r²SCAN gives BaF10Zr2 (space group C2/c) an energy of formation of -4.11 eV/atom.